Calculated properties

Task: estimate the r2SCAN-L result for the (001) surface of NbNiGe [I4/mmm] (12.9 Å film).
Answer: work function 3.3 eV

Q: What does LDA give for neutral Kr at an interstitial site (Kr_i) in Cs2PdTeO6 [P-3m1] (30-site supercell)?
A: The calculated widest gap near the Fermi level is 1.994 eV and the calculated gap between filled and empty levels is 1.994 eV.

Task: estimate the rVV10 result for a two-dimensional (2D) nanosheet of VPt3S2Se6 [Pm] (1-layer slab).
Answer: energy of formation -0.3 eV/atom

Task: estimate the PBEsol result for the (11-20) surface of LaFe2Si [R3m] (5.9 Å film).
Answer: net moment 0.8 μB/atom

Task: estimate the PBEsol result for GaBiS2 [R-3m].
Answer: calculated band gap 0.0 eV

Task: estimate the PBEsol+SOC result for the (110) surface of V2CrCo [P4/mmm] (4.1 Å film).
Answer: work function 4.6 eV

Task: estimate the r2SCAN result for the Ca3Ag2F8 (100) surface [P2/m] (film thickness 13.3 Å).
Answer: surface energy 0.3 J/m2

Task: estimate the HSE06 result for a (001) film of FeRh2Al8 (about 11 Å thick (on the ordered crystal's own axes), with Ga for the outermost Al).
Answer: calculated band gap 0.0 eV

Q: What does r2SCAN give for a Ga substitutional on Cd (Ga_Cd) (site 2 of 2) in Cd3ZnS4 [P-4m2] (1 in every 12 substituted)?
A: The substitution energy is 1.1 eV.

Q: What does HSE06 give for the AuCu2SiS4 (100) surface [I-42m] (film thickness 8.0 Å)?
A: The density of states within about 0.2 eV of the Fermi level is 0.398 states/eV per atom.

Task: estimate the PBEsol+D3(BJ) result for the (010) surface of InGa4PAs4 [Imm2] (8.1 Å film).
Answer: calculated smallest direct gap 1.153 eV

Q: What does HSE06 give for the cubic HgF2 (110) surface (film thickness 15.7 Å)?
A: The electron affinity is 5.6 eV.